{"compound": "NiB4", "space_group": "R-3m", "system": "(11-20) surface, 8.7 Å film", "method": "HSE12s", "calculated band gap [eV]": 0.00}